With r2SCAN meta-GGA, we obtain for orthorhombic PrNiGa2 (space group Cmmm, No. 65) a real dielectric function ε_1(633 nm) of -2.0 and an imaginary part of the dielectric function at 633 nm of 13.

Calculations on orthorhombic CoNi2Zn3 (space group Cmmm, No. 65) with r2SCAN meta-GGA yield a plasma frequency of 5.02 eV, a root-mean-square Fermi velocity of 6.02 ×10⁵ m/s, a ρλ of 13.5 ×10⁻¹⁶ Ω m², a lowest plasma frequency ω_p of 4.45 eV, a maximum plasma energy ħω_p of 5.91 eV and a product of resistivity and electron mean free path along the most favourable axis of 10.6 ×10⁻¹⁶ Ω m².

Calculations on tetragonal Ti2NiIrCu2Al2 (space group P-4m2, No. 115) with r2SCAN meta-GGA yield a K_0 of 179 GPa.

Calculations on rhombohedral Y8As3PTe4 (space group R-3m, No. 166) with r²SCAN+rVV10 yield an As-site V_zz of 0.69 ×10²¹ V/m², an arsenic electric field gradient (EFG) asymmetry parameter of 0.53, an abs(C_Q) for As of 5.17 MHz, a highest nuclear quadrupole resonance frequency of arsenic of 2.71 MHz, a P-site V_zz of 0.33 ×10²¹ V/m² and a phosphorus electric field gradient (EFG) asymmetry parameter of 0.00.